DFT results

Mn2Ba2As3F (Imm2) by DFT-r2SCAN => max. atomic moment 3.99 μB, volume magnetization μ0M 0.00 T, Fermi-level spin polarization magnitude 0.0 %, min(E_non-FM) − EFM -433 meV per magnetic atom